the gas-phase dissociative electron attachment e⁻ + WCl2(NH2) → WCl2 + NH2⁻ by ωB97M-V//ωB97X-D3(BJ) (remark: not checked against measurements; a ground state's spin is unsure) => thermochemical threshold energy at 0 K 3.62 eV
gas-phase ion-pair formation e⁻ + HfCp(OMe) → Hf(OMe)⁺ + Cp⁻ + e⁻ by r2SCAN-D4//ωB97X-D3(BJ) (remark: not checked against measurements) => thermochemical threshold energy at 0 K 8.70 eV
gas-phase dissociative electron attachment e⁻ + nBuSH → CH2CH2SH⁻ (as loosely held pieces) + C2H5, parent molecule: 1-butanethiol by CCSD(T)//ωB97X-D3(BJ) (remark: not checked against measurements) => thermochemical threshold energy at 0 K 1.60 eV
the gas-phase dissociative electron attachment e⁻ + SnMe2(NMe2) → SnMe(NMe2) + CH3⁻ by B2GP-PLYP-D3(BJ)//ωB97X-D3(BJ) (remark: not checked against measurements) => thermochemical threshold energy at 0 K 1.16 eV